Relaxed structures from a DFT study of a Si vacancy near the interface of HfO2/SiO2 on Si(110)

They can include metastable forms and reference structures, such as a clean host or a free molecule. Learned potentials proposed many of the starting structures, and made any amorphous part.

A periodic cell (H4Hf34O130Si121, charge +1, net moment 1 μB), relaxed in r2SCAN:
289
Lattice="10.8885 0 0 0 11.549 0 -0.6497 0.8591 35.8661" pbc="T T T"
Si 2.362 5.844 0.147
Si 7.979 5.988 0.221
Si 6.659 7.957 0.223
Si 2.511 9.852 0.23
Si 6.718 3.948 0.305
Si 1.146 7.902 0.3
Si 7.852 10.016 0.302
Si 2.536 2.122 0.422
Si 1.191 0.207 0.545
Si 6.45 0.358 0.492
Si 8.056 2.032 0.472
Si 1.06 3.931 0.49
Si 3.88 5.952 2.056
Si 5.307 4.059 2.236
Si 9.287 5.968 2.229
Si 5.256 7.896 2.151
Si 3.838 9.789 2.207
Si 9.285 9.839 2.232
Si 3.88 2.172 2.336
Si 10.678 7.902 2.256
Si 5.125 0.196 2.365
Si 10.721 0.156 2.443
Si 9.395 2.085 2.366
Si 10.648 4.045 2.398
Si 2.544 5.976 4.083
Si 6.568 7.883 4.126
Si 6.587 0.175 4.196
Si 7.93 2.107 4.192
Si 2.491 2.151 4.234
Si 6.609 4.061 4.189
Si 7.955 5.985 4.167
Si 1.137 7.878 4.182
Si 2.514 9.78 4.179
Si 7.942 9.798 4.168
Si 1.202 0.175 4.305
Si 1.154 4.083 4.262
Si 5.224 0.187 6.102
Si 3.884 2.129 6.121
Si 9.309 2.125 6.103
Si 5.237 4.055 6.105
Si 3.864 5.971 6.064
Si 9.294 5.983 6.104
Si 5.233 7.88 6.067
Si 10.682 7.882 6.115
Si 3.885 9.8 6.102
Si 9.3 9.797 6.105
Si 10.654 0.184 6.159
Si 10.66 4.063 6.167
Si 6.581 0.191 8.011
Si 2.507 2.134 8.038
Si 7.942 2.121 8.017
Si 6.582 4.048 8.039
Si 2.517 5.957 8.027
Si 7.937 5.978 8.025
Si 1.161 7.89 8.029
Si 6.546 7.883 8.008
Si 2.522 9.802 8.042
Si 7.924 9.797 8.025
Si 1.185 11.731 8.037
Si 1.147 4.052 8.081
Si 9.37 2.139 9.895
Si 9.363 5.99 9.891
Si 5.163 7.852 9.929
Si 10.705 7.909 9.948
Si 10.618 11.705 9.915
Si 5.19 11.753 9.904
Si 3.848 2.134 9.963
Si 5.245 4.044 9.987
Si 10.694 4.072 10.019
Si 3.812 5.922 10.017
Si 3.844 9.824 10.002
Si 9.274 9.783 9.956
Si 1.312 11.705 11.575
Si 8.009 2.075 11.748
Si 6.801 4.045 11.786
Si 8.056 5.996 11.797
Si 6.604 7.826 11.751
Si 7.84 9.81 11.832
Si 6.581 11.797 11.767
Si 2.371 2.19 11.864
Si 1.157 7.853 11.887
Si 2.475 5.925 12.011
Si 2.513 9.781 12.043
Si 0.97 4.037 12.086
Si 5.352 4.096 13.544
Si 5.172 0.453 13.597
Si 3.832 2.333 13.624
Si 5.348 7.964 13.692
Si 9.225 9.868 13.719
O 9.719 11.472 13.689
Si 9.254 5.924 13.805
Si 4.014 5.982 13.831
Si -0.233 7.938 13.753
Si 4.139 9.928 13.799
Si 10.429 3.791 14.094
H 6.039 0.771 14.735
Si 9.755 1.292 14.655
H 8.249 6.085 14.896
O 6.38 8.268 14.93
O 3.263 2.774 15.13
O 0.669 8.148 15.13
O 5.611 3.941 15.205
O 8.667 9.475 15.218
O 3.478 5.45 15.324
O 3.919 9.717 15.414
O 0.255 0.976 15.483
O 0.262 4.179 15.546
O 8.39 1.267 15.555
Si 4.091 4.006 15.881
Si 7.208 9.223 15.937
O 6.685 10.754 16.122
Si 0.747 9.059 16.467
Si 0.871 11.404 16.483
O 2.507 11.5 16.585
Si 7.559 0.447 16.729
Si 3.315 10.097 16.85
Si -0.026 4.335 17.127
O 2.223 8.921 17.154
O 7.19 8.48 17.341
O 9.519 5.214 17.411
O 4.058 3.857 17.459
O 6.541 1.378 17.584
O -0.295 8.538 17.577
O -0.268 2.853 17.739
O 8.682 11.399 17.707
O 1.182 5.078 17.9
O 0.377 11.833 17.994
O 4.358 10.128 18.078
O 7.133 5.897 18.613
Si 0.484 1.785 18.663
Si 8.718 5.729 18.705
O 1.98 2.187 19.108
O 9.072 7.317 19.105
Si 10.501 8.124 19.129
Si 6.565 1.8 19.167
Hf 6.927 7.953 19.207
O 7.336 3.188 19.325
Hf 3.703 3.703 19.405
Si 1.32 5.574 19.471
O 0.72 7.078 19.625
O 4.832 8.02 19.627
Si 4.245 9.591 19.632
Hf 9.278 11.183 19.559
O 5.059 2.046 19.815
O 2.894 5.592 19.78
O 7.813 9.627 19.889
O 7.376 0.655 20.022
O 10.45 9.46 20.048
O -0.261 1.366 20.062
O 9.029 4.983 20.107
O 2.77 9.87 20.194
O 0.599 4.481 20.405
O 5.067 4.809 20.481
Hf 7.039 4.562 20.731
O 5.303 10.254 20.65
O 6.743 6.735 20.994
Hf 1.676 1.493 21.217
O 3.066 2.985 21.198
Hf 4.523 6.676 21.404
Hf 6.98 10.767 21.596
O 9.08 11.256 21.59
Hf 10.149 4.669 21.921
O 3.241 12.052 21.945
O 3.112 7.974 22.007
Hf 4.657 2.107 22.058
O 6.442 3.082 22.07
O 9.598 7.413 22.077
O 0.783 11.224 22.051
Hf 2.527 10.009 22.199
Hf 10.025 9.409 22.269
O 8.126 5.034 22.534
O 7.837 9.186 22.599
O 9.494 2.895 22.716
O 5.747 12.002 22.655
O 3.472 5.59 22.786
Hf 7.78 7.119 22.819
O 1.054 2.233 22.913
O 0.59 5.549 22.974
O 0.986 8.779 22.986
O 5.646 7.418 23.085
Hf 10.172 0.892 23.267
Hf 1.836 6.98 23.468
O 3.802 2.918 23.772
Hf 7.635 2.931 23.765
O 3.856 10.003 23.785
O 8.287 1.002 23.934
O 9.823 10.486 23.926
O 6.031 4.712 24.449
Hf 4.063 4.861 24.548
Hf 4.957 8.486 24.645
Hf 5.041 11.665 24.602
O 6.361 10.116 24.658
O 6.081 1.895 24.793
Hf 1.968 2.305 24.801
O 8.38 6.764 24.764
O 3.395 7.123 24.834
O 0.242 1.134 25.041
O 3.2 0.764 25.288
O 2.124 4.296 25.297
O 0.73 6.805 25.366
Hf 8.34 10.526 25.453
O 8.004 3.531 25.663
Hf 7.199 5.455 26.026
O 5.91 7.088 26.018
Hf 9.851 7.348 26.134
O 9.818 9.235 26.057
O 8.909 12.028 26.524
O 4.571 9.25 26.623
Hf 6.487 2.348 26.746
O 3.927 5.431 26.669
O 5.361 11.815 26.662
Hf 1.778 5.684 26.834
O 1.648 2.045 26.915
O 7.436 9.777 27.101
Hf -0.061 12.062 27.072
O 4.436 2.565 27.189
O 8.626 6.147 27.34
Hf 3.31 0.787 27.433
O 6.262 4.289 27.399
O 1.782 10.84 27.397
Hf 4.501 7.349 27.482
O 0.176 4.648 27.582
O 2.494 7.564 27.614
Hf 5.8 10.199 27.948
O -0.057 7.378 27.992
Hf 1.151 9.043 28.264
Hf 4.434 4.184 28.417
O -0.384 1.744 28.516
O 2.493 4.559 28.497
O -0.473 10.444 28.486
O 6.834 1.71 28.554
Hf 1.077 3.039 28.722
Hf 9.804 5.661 28.984
O 4.933 6.06 29.048
O 5.391 8.507 28.973
O 4.352 11.437 29.035
O 2.672 1.822 29.284
O 8.042 11.316 29.623
O 8.274 4.63 29.746
Si 9.494 10.625 29.816
Si 7.33 1.182 29.982
O 1.75 8.976 30.081
O 0.216 4.329 30.15
O 4.718 3.291 30.303
O 9.127 9.154 30.273
Hf 4.136 1.137 30.61
O 9.78 6.749 30.645
O 8.374 2.198 30.655
Hf 5.364 7.208 30.659
O 6.064 0.919 30.946
O -0.49 11.43 30.886
Si 8.186 3.75 31.089
O 7.235 7.47 31.08
Si 8.787 7.886 31.185
O 3.997 8.394 31.4
Si 2.401 8.481 31.494
O 0.422 2.288 31.644
Si 0.06 3.877 31.714
Si 5.2 4.038 31.706
O 4.816 5.58 31.729
O 6.797 3.901 31.9
O 1.797 7.026 31.886
Si -0.232 0.869 32.119
O 9.403 4.086 32.134
O 3.287 11.761 32.128
O 1.11 4.64 32.679
O 9.023 8.365 32.718
O 1.982 9.489 32.68
O 4.411 3.069 32.78
O 9.267 1.087 32.915
Si 2.269 11.012 33.133
O 0.843 11.768 33.125
Si 1.287 6.189 33.156
O -0.177 6.63 33.662
Si 9.57 7.686 34.05
Si 4.311 3.033 34.404
Si 8.912 1.13 34.474
O 2.271 6.409 34.456
O 2.739 10.933 34.703
O 8.392 6.892 34.833
O 8.082 2.473 34.873
O 2.765 3.041 34.885
O 5.061 4.388 34.921
H 5.095 8.797 34.908
O 8.12 11.31 34.861
O 4.988 1.667 34.974
O 10.217 8.837 34.993
H -0.546 4.616 35.227
O -0.586 1.236 35.255

A periodic cell (H4Hf34O130Si121, charge +1, net moment 1 μB), relaxed in r2SCAN:
289
Lattice="10.8885 0 0 0 11.549 0 -0.6497 0.8591 35.8661" pbc="T T T"
Si 2.409 5.843 0.189
Si 8.032 5.995 0.315
Si 1.187 7.902 0.338
Si 6.725 7.973 0.309
Si 2.558 9.857 0.274
Si 6.774 3.956 0.396
Si 7.917 10.037 0.38
Si 2.599 2.127 0.505
Si 1.25 0.213 0.631
Si 6.509 0.377 0.561
Si 8.119 2.045 0.57
Si 1.117 3.932 0.571
Si 3.939 5.954 2.117
Si 5.317 7.903 2.232
Si 5.365 4.056 2.324
Si 9.353 5.973 2.312
Si 10.744 7.91 2.322
Si 3.895 9.795 2.266
Si 9.351 9.851 2.319
Si 5.194 0.197 2.444
Si 3.94 2.167 2.422
Si 9.456 2.087 2.475
Si 10.713 4.048 2.488
Si 10.793 0.163 2.554
Si 2.614 5.977 4.159
Si 8.02 5.987 4.25
Si 6.633 7.891 4.21
Si 6.654 0.173 4.29
Si 2.559 2.143 4.324
Si 8.005 2.102 4.317
Si 6.677 4.056 4.279
Si 1.209 7.884 4.255
Si 2.585 9.79 4.26
Si 8.018 9.803 4.266
Si 1.259 0.175 4.443
Si 1.226 4.079 4.352
Si 3.943 5.969 6.143
Si 5.303 0.184 6.208
Si 3.95 2.114 6.212
Si 9.387 2.107 6.246
Si 5.309 4.042 6.195
Si 9.377 5.98 6.176
Si 5.303 7.893 6.153
Si 10.758 7.886 6.199
Si 3.944 9.81 6.2
Si 9.381 9.806 6.215
Si 10.734 4.052 6.263
Si 10.75 0.18 6.353
Si 2.583 2.101 8.131
Si 6.679 4.033 8.117
Si 2.582 5.949 8.097
Si 8.009 5.98 8.082
Si 1.244 7.898 8.116
Si 6.64 7.897 8.082
Si 6.656 11.735 8.134
Si 8.041 2.1 8.184
Si 1.228 4.024 8.176
Si 2.589 9.822 8.154
Si 8.026 9.815 8.152
Si 1.22 11.729 8.317
Si 9.463 5.981 9.92
Si 3.93 2.125 10.044
Si 5.324 4.021 10.035
Si -0.116 7.916 10.031
Si 5.229 7.871 9.967
Si 5.277 11.73 10.042
Si 9.453 2.084 10.107
Si -0.138 4.05 10.107
Si 3.918 5.911 10.052
Si 3.901 9.821 10.122
Si 9.403 9.835 10.094
Si -0.095 11.723 10.35
Si 6.859 4.015 11.833
Si 8.122 5.954 11.782
Si 6.702 7.794 11.754
Si 2.461 2.211 11.888
Si 1.279 7.854 11.926
Si 8.07 2.023 11.995
Si 2.573 5.927 12.017
Si 7.956 9.782 11.95
Si 6.622 11.745 11.955
Si 1.066 4.061 12.142
Si 2.57 9.814 12.13
Si 1.327 11.798 12.384
Si 3.899 2.377 13.636
Si 5.431 4.113 13.583
Si 5.126 0.416 13.73
Si 5.451 7.916 13.662
Si 9.252 5.929 13.802
Si 4.083 5.991 13.821
Si -0.032 7.655 13.813
Si 9.321 9.374 13.821
Si 4.201 9.822 13.841
O 1.071 0.512 14.057
Si 9.086 2.032 14.121
Si 10.52 3.968 14.154
H 8.292 6.127 14.921
O 6.486 8.192 14.9
H 5.813 0.8 14.967
O 3.318 2.823 15.147
O 5.681 3.995 15.252
O 3.529 5.503 15.322
O 0.765 7.69 15.265
O 8.762 9.234 15.341
O 8.235 1.444 15.382
O 4.053 9.399 15.448
O 0.32 4.242 15.63
Si 1.232 11.645 15.63
O 0.438 10.231 15.735
Si 4.142 4.066 15.876
Si 7.236 9.164 15.941
O 6.843 10.741 16.008
O 2.736 11.403 16.211
Si 0.782 8.808 16.435
Si 7.581 0.524 16.606
O 0.602 1.137 16.682
Si 3.375 10.007 16.769
Si -0.063 4.46 17.185
O 2.207 8.951 17.172
O 9.48 5.358 17.37
O 7.059 8.493 17.363
O 6.5 1.367 17.484
O 4.087 3.948 17.454
O -0.283 8.489 17.584
O 8.777 11.591 17.571
O 10.503 3.066 17.922
O 1.155 5.211 17.943
O 4.325 10.152 18.065
Si 0.573 1.788 18.172
O 7.06 5.894 18.585
Si 8.648 5.758 18.683
O 1.98 2.212 18.879
Si 6.475 1.803 19.067
O 8.989 7.34 19.103
Si 10.431 8.12 19.136
Hf 6.818 7.926 19.207
O 7.266 3.174 19.27
Hf 3.609 3.721 19.34
O -0.032 0.857 19.399
Si 1.278 5.637 19.53
Hf 9.098 11.141 19.467
O 4.74 8.002 19.59
Si 4.17 9.579 19.603
O 4.969 2.057 19.709
O 0.649 7.123 19.722
O 2.856 5.649 19.829
O 7.692 9.63 19.833
O 7.245 0.628 19.925
O 10.329 9.473 20.009
O 8.96 4.984 20.068
O 2.682 9.834 20.136
O 0.555 4.521 20.427
O 4.988 4.757 20.484
Hf 6.967 4.536 20.693
O 5.211 10.215 20.661
Hf 1.588 1.396 20.994
O 6.645 6.707 20.972
O 2.928 2.931 21.081
Hf 4.425 6.644 21.364
O 9.008 11.329 21.495
Hf 6.887 10.787 21.571
O 3.152 12.022 21.761
Hf 10.072 4.719 21.903
Hf 4.551 2.11 21.951
O 6.37 3.048 22.018
O 9.52 7.4 22.047
O 3.036 7.965 21.985
O 0.685 11.185 21.95
Hf 2.449 9.988 22.144
Hf 9.958 9.418 22.205
O 8.034 5.032 22.504
O 7.771 9.195 22.515
O 9.441 2.911 22.645
O 5.634 12.024 22.601
O 1 2.127 22.756
O 3.394 5.584 22.768
Hf 7.696 7.118 22.796
O 0.902 8.774 22.948
O 0.517 5.546 22.995
O 5.574 7.424 23.059
Hf 10.113 0.894 23.201
Hf 1.763 6.983 23.459
O 3.737 2.902 23.675
Hf 7.562 2.941 23.719
O 3.772 10.02 23.737
O 8.217 1.016 23.863
O 9.736 10.497 23.852
O 5.974 4.7 24.417
Hf 4.008 4.844 24.513
Hf 4.877 8.498 24.605
O 6.289 10.133 24.591
Hf 4.968 11.691 24.559
Hf 1.885 2.295 24.699
O 8.322 6.771 24.733
O 6.032 1.896 24.775
O 3.327 7.117 24.815
O 0.171 1.148 24.978
O 3.122 0.787 25.226
O 2.072 4.276 25.241
O 0.67 6.819 25.36
Hf 8.269 10.549 25.408
O 7.952 3.538 25.62
Hf 7.147 5.458 26.002
O 5.853 7.09 25.978
O 9.736 9.259 26.001
Hf 9.789 7.371 26.12
O 8.856 12.05 26.472
O 3.886 5.412 26.631
O 4.498 9.241 26.583
O 5.267 11.811 26.615
Hf 6.449 2.351 26.723
Hf 1.745 5.671 26.788
O 1.581 2.052 26.857
Hf -0.117 12.071 27.037
O 7.359 9.817 27.054
O 4.402 2.567 27.176
O 8.573 6.152 27.315
Hf 3.243 0.806 27.389
O 6.225 4.285 27.383
Hf 4.446 7.338 27.448
O 1.727 10.845 27.358
O 0.135 4.68 27.559
O 2.433 7.543 27.597
Hf 5.715 10.204 27.905
O -0.149 7.441 27.987
Hf 1.111 9.052 28.265
Hf 4.395 4.177 28.416
O 6.812 1.672 28.515
O -0.439 1.756 28.476
O 2.456 4.553 28.456
O -0.505 10.468 28.486
Hf 1.025 3.049 28.687
O 5.339 8.504 28.927
Hf 9.762 5.684 28.973
O 4.895 6.059 29.017
O 4.282 11.439 28.994
O 2.622 1.835 29.241
O 8.027 11.303 29.638
O 8.252 4.62 29.717
Si 9.492 10.647 29.84
Si 7.301 1.169 29.959
O 0.193 4.348 30.124
O 1.725 8.977 30.079
O 4.659 3.293 30.323
O 9.185 9.179 30.343
Hf 4.091 1.137 30.575
O 8.335 2.189 30.642
O 9.734 6.746 30.648
Hf 5.346 7.219 30.63
O 6.015 0.914 30.9
O -0.505 11.484 30.895
O 7.211 7.535 31.05
Si 8.167 3.747 31.068
Si 8.773 7.9 31.214
O 3.982 8.403 31.37
Si 2.388 8.496 31.496
O 0.421 2.314 31.629
Si 0.05 3.901 31.695
Si 5.179 4.048 31.719
O 4.81 5.596 31.705
O 6.78 3.909 31.873
O 1.787 7.049 31.915
Si -0.231 0.905 32.14
O 9.387 4.093 32.104
O 3.281 11.788 32.126
O 1.104 4.657 32.661
O 1.993 9.518 32.676
O 4.433 3.118 32.847
O 8.994 8.325 32.765
O 9.296 1.141 32.979
Si 2.274 11.037 33.147
O 0.852 11.795 33.129
Si 1.29 6.193 33.18
O -0.176 6.616 33.689
Si 9.584 7.677 34.098
Si 4.368 3.063 34.473
O 2.277 6.398 34.479
Si 8.976 1.154 34.551
O 2.744 10.952 34.716
O 8.427 6.888 34.912
O 8.182 11.332 34.933
O 5.052 1.695 35.037
O 8.16 2.498 34.974
O 2.825 3.064 34.966
O 5.127 4.409 34.996
O -0.627 8.829 35.022
H 5.163 8.81 34.992
O -0.516 1.232 35.325
H -0.488 4.61 35.308

A periodic cell (H4Hf34O130Si121, charge +2), relaxed in r2SCAN:
289
Lattice="10.8885 0 0 0 11.549 0 -0.6497 0.8591 35.8661" pbc="T T T"
Si 2.42 5.825 0.151
Si 2.563 9.839 0.241
Si 8.038 5.976 0.265
Si 1.199 7.884 0.309
Si 6.729 7.952 0.25
Si 7.921 10.013 0.332
Si 6.779 3.939 0.352
Si 6.513 0.355 0.523
Si 8.118 2.027 0.529
Si 2.602 2.11 0.467
Si 1.122 3.915 0.523
Si 1.252 0.198 0.578
Si 3.951 5.935 2.07
Si 5.329 7.881 2.175
Si 3.908 9.775 2.221
Si 5.38 4.043 2.287
Si 9.36 5.954 2.265
Si 10.753 7.886 2.283
Si 9.358 9.825 2.265
Si 5.201 0.177 2.406
Si 9.463 2.072 2.428
Si 3.957 2.155 2.376
Si 10.718 4.029 2.437
Si 10.79 0.142 2.483
Si 2.628 5.954 4.104
Si 6.649 7.865 4.149
Si 6.671 0.155 4.239
Si 6.694 4.041 4.241
Si 8.039 5.966 4.207
Si 1.222 7.858 4.205
Si 2.598 9.761 4.204
Si 8.028 9.777 4.208
Si 1.288 0.158 4.337
Si 2.575 2.131 4.274
Si 8.014 2.087 4.27
Si 1.237 4.064 4.293
Si 3.956 5.941 6.083
Si 9.393 5.961 6.136
Si 5.319 7.856 6.088
Si 3.977 9.78 6.124
Si 9.4 9.773 6.143
Si 5.315 0.167 6.152
Si 10.75 0.163 6.203
Si 3.976 2.107 6.155
Si 9.399 2.098 6.193
Si 5.333 4.028 6.163
Si 10.751 4.034 6.205
Si -0.102 7.857 6.151
Si 8.027 5.951 8.048
Si 6.653 7.866 8.012
Si 2.619 2.105 8.083
Si 8.053 2.091 8.137
Si 1.245 4.014 8.116
Si 6.689 4.011 8.1
Si 2.634 5.908 8.056
Si 1.282 7.856 8.062
Si 2.635 9.78 8.076
Si 8.019 9.782 8.059
Si 1.297 11.703 8.072
Si 6.678 11.724 8.062
Si 9.454 5.97 9.91
Si 5.271 7.84 9.919
Si -0.17 11.67 9.946
Si 3.969 2.113 10.007
Si -0.138 4.038 10.032
Si 3.998 5.872 10.005
Si -0.099 7.892 9.954
Si 3.978 9.819 10.02
Si 9.359 9.757 9.994
Si 5.337 11.745 9.993
Si 9.447 2.073 10.071
Si 5.439 3.962 10.106
Si 1.387 11.699 11.617
Si 8.087 5.916 11.772
Si 6.674 7.773 11.752
Si 2.471 2.164 11.894
Si 2.627 5.977 11.941
Si 1.277 7.883 11.854
Si 7.963 9.723 11.9
Si 6.724 11.741 11.88
Si 7.013 3.852 11.964
Si 1.167 4.098 12.002
Si 2.626 9.794 12.024
Si 8.378 1.871 12.166
Si 5.441 4.046 13.6
Si 5.225 0.388 13.656
Si 3.912 2.288 13.652
Si 5.383 7.892 13.666
Si -0.086 8.003 13.72
Si 4.078 5.934 13.784
Si 9.232 6.227 13.755
Si 4.196 9.861 13.806
Si 9.284 9.828 13.85
Si -0.052 4.612 14.001
Si 9.43 0.699 14.236
O 0.106 1.026 14.784
H 5.946 0.739 14.882
H 8.396 6.237 14.98
O 6.339 8.095 14.968
O 3.279 2.75 15.127
O 3.449 5.422 15.244
O 0.706 7.801 15.169
O 8.63 9.213 15.236
O 5.613 3.948 15.274
O 8.331 1.029 15.406
O 3.939 9.56 15.404
O 0.296 4.341 15.548
O 0.226 10.233 15.783
Si 4.066 4.01 15.878
Si 7.173 9.064 15.955
Si 0.864 11.709 15.972
O 6.679 10.605 16.127
O 2.481 11.503 16.073
Si 0.687 8.817 16.434
Si 3.226 10.163 16.713
Si 7.535 11.879 16.689
Si -0.088 4.516 17.147
O 2.117 9.048 17.122
O 0.47 0.67 17.422
O 3.957 3.912 17.449
O 9.43 5.357 17.352
O 7.136 8.361 17.367
O 6.53 1.312 17.511
O -0.307 8.373 17.592
O 10.545 3.054 17.746
O 8.7 11.377 17.673
O 1.103 5.272 17.917
O 4.167 10.293 18.021
Si 0.461 1.87 18.48
O 7.04 5.877 18.63
Si 8.628 5.759 18.697
O 1.914 2.274 19.049
Si 6.473 1.789 19.093
O 8.978 7.325 19.158
Hf 6.804 7.942 19.241
Si 10.413 8.112 19.174
O 7.241 3.177 19.263
Hf 3.623 3.718 19.397
Si 1.259 5.639 19.529
O 4.726 8.098 19.558
Si 4.122 9.671 19.566
Hf 9.114 11.177 19.576
O 4.963 2.05 19.726
O -0.258 1.195 19.793
O 2.837 5.646 19.811
O 0.635 7.12 19.768
O 7.675 9.63 19.885
O 7.26 0.65 19.982
O 10.333 9.492 20.015
O 8.966 4.954 20.057
O 2.65 9.89 20.163
O 0.543 4.491 20.394
O 4.987 4.798 20.476
O 5.177 10.333 20.591
Hf 6.959 4.549 20.688
O 6.625 6.732 20.984
Hf 1.577 1.484 21.15
O 2.973 2.982 21.167
Hf 4.407 6.679 21.383
Hf 6.85 10.768 21.591
O 8.955 11.292 21.595
Hf 10.066 4.682 21.899
O 3.139 12.061 21.881
Hf 4.564 2.119 22.034
O 6.365 3.068 22.03
O 3.019 7.991 21.986
O 0.671 11.236 22.019
O 9.498 7.437 22.07
Hf 2.434 10.018 22.175
Hf 9.929 9.43 22.264
O 8.045 5.044 22.489
O 7.727 9.192 22.567
O 5.645 12.016 22.646
O 9.418 2.898 22.665
O 3.39 5.601 22.767
Hf 7.682 7.122 22.816
O 0.981 2.218 22.867
O 0.503 5.562 22.958
O 0.893 8.795 22.97
O 5.552 7.436 23.069
Hf 10.096 0.906 23.275
Hf 1.746 6.994 23.461
O 3.734 2.928 23.738
Hf 7.55 2.947 23.744
O 3.776 10.02 23.759
O 8.219 1.036 23.948
O 9.727 10.496 23.915
O 5.971 4.725 24.424
Hf 4.002 4.882 24.535
Hf 4.873 8.502 24.633
O 6.287 10.128 24.648
Hf 4.972 11.684 24.602
O 8.316 6.773 24.747
O 6.008 1.914 24.784
Hf 1.9 2.314 24.776
O 3.32 7.122 24.814
O 0.18 1.146 25.032
O 3.134 0.784 25.273
O 2.067 4.304 25.274
O 0.666 6.816 25.353
Hf 8.266 10.539 25.467
O 7.942 3.549 25.638
Hf 7.141 5.466 26.018
O 5.845 7.098 25.997
O 9.744 9.249 26.044
Hf 9.789 7.362 26.127
O 8.858 12.039 26.528
O 4.501 9.253 26.617
Hf 6.439 2.359 26.74
O 3.878 5.433 26.654
O 5.301 11.826 26.654
Hf 1.73 5.691 26.82
O 1.593 2.058 26.9
O 7.371 9.79 27.106
Hf -0.112 12.068 27.074
O 4.393 2.574 27.188
O 8.572 6.156 27.329
Hf 3.255 0.807 27.425
O 6.211 4.299 27.391
O 1.735 10.849 27.391
Hf 4.453 7.346 27.478
O 0.129 4.661 27.574
O 2.445 7.562 27.605
Hf 5.725 10.202 27.941
O -0.11 7.4 27.979
Hf 1.116 9.051 28.267
Hf 4.386 4.186 28.425
O -0.424 1.747 28.519
O 6.809 1.727 28.545
O 2.449 4.57 28.482
O -0.508 10.446 28.494
Hf 1.032 3.051 28.716
Hf 9.765 5.679 28.977
O 4.891 6.062 29.045
O 5.347 8.506 28.963
O 4.301 11.446 29.025
O 2.641 1.845 29.27
O 8.03 11.335 29.623
O 8.249 4.637 29.743
Si 9.474 10.64 29.833
Si 7.309 1.196 29.972
O 0.191 4.355 30.14
O 1.732 8.977 30.081
O 4.682 3.304 30.32
O 9.107 9.181 30.323
Hf 4.112 1.149 30.597
O 9.751 6.763 30.641
O 8.35 2.206 30.661
Hf 5.344 7.214 30.656
O 6.036 0.928 30.927
O -0.5 11.448 30.893
Si 8.172 3.76 31.09
O 7.211 7.491 31.093
Si 8.766 7.894 31.207
O 3.988 8.41 31.397
Si 2.392 8.491 31.493
O 0.422 2.305 31.616
Si 0.052 3.893 31.702
Si 5.189 4.051 31.717
O 4.799 5.592 31.735
O 6.787 3.92 31.901
O 1.801 7.033 31.893
Si -0.222 0.89 32.118
O 9.396 4.096 32.129
O 3.292 11.77 32.126
O 1.118 4.638 32.667
O 1.974 9.501 32.679
O 4.434 3.087 32.819
O 9.019 8.336 32.751
O 9.296 1.125 32.944
Si 2.274 11.022 33.13
O 0.858 11.794 33.122
Si 1.311 6.18 33.158
O -0.146 6.617 33.686
Si 9.601 7.67 34.072
Si 4.367 3.036 34.44
Si 8.974 1.143 34.509
O 2.306 6.383 34.456
O 2.757 10.938 34.699
O 8.153 2.483 34.935
O 2.824 3.039 34.932
O 8.444 6.866 34.877
H 5.165 8.788 34.936
O 8.189 11.318 34.898
O 5.049 1.67 35.011
O 5.12 4.385 34.972
O -0.63 8.821 35.015
O -0.518 1.237 35.286
H -0.485 4.588 35.264
